We ran r2SCAN+rVV10 on rescaled PBEsol geometries on the solute Cd on the (100) surface of Ni (space group Fm-3m) (unreconstructed, with the step along [011], on the vicinal (9 -1 1) surface with terraces 11.0 Å wide, one Cd per 7.3 Å of step, with Cd attached to the step as an adatom) and found that its magnetic moment of Cd is 0.0 μB.